Simulation summary

compound  functional  remark  result
step from cyclo[CCCH2CH2CCHCH2CH]* and O* (initial state) to cyclo[CCCH2CH2CCCH2CH]* and OH* (final state) on the Ru(0001) facet  harmonic transition-state theory on RPBE//rev-vdW-DF2  -  log10(kf/s⁻¹) at 200 °C, per site at unit coverages -0.4; log10(kf/s⁻¹) at 300 °C, per site at unit coverages 2.0; log10(kf/s⁻¹) at 400 °C, per site at unit coverages 3.7; log10 of the backward rate constant in site⁻¹ s⁻¹ at 300 °C and unit coverages 4.4
*Mo(PF3) → *Mo + *PF3 on Mo(110)  harmonic transition-state theory on rev-vdW-DF2  this method missed its lab check on barriers; no saddle, as the path falls straight to the products  log₁₀ of the forward rate constant kf (s⁻¹) at 200 °C 9.9; log₁₀ of the forward rate constant kf (s⁻¹) at 300 °C 10.3; log₁₀ of the forward rate constant kf (s⁻¹) at 400 °C 10.6; log10 of the backward rate constant in site⁻¹ s⁻¹ at 300 °C and unit coverages 12.4
decomposition step of surface-bound cyclic CH(O)CHCHCHCH to cyclic CCH(O)CHCHCH plus adsorbed H on Rh(211)  harmonic transition-state theory on rev-vdW-DF2  this method missed its lab check on barriers  log₁₀ of the forward rate constant kf (s⁻¹) at 200 °C 7.7; log₁₀ of the forward rate constant kf (s⁻¹) at 300 °C 8.6; log₁₀ of the forward rate constant kf (s⁻¹) at 400 °C 9.3; log10 of the backward rate constant in site⁻¹ s⁻¹ at 300 °C and unit coverages 7.7